Calculated properties

O vacancy near the o-HfO2(100)/a-Al2O3 interface, z = 0.1 Å into a-Al2O3 (z = 0 at interface 2), bonding neighbors: 2 Al, 2 Hf / HISS (remark: one site in one model; the glass itself may hold the carrier; the same calculation in HSE06 missed its lab check) / defect charge transition energy (0/-1) above the valence band edge of orthorhombic HfO2 6.11 eV / defect charge transition energy (-1/-2) above the valence band edge of orthorhombic HfO2 6.20 eV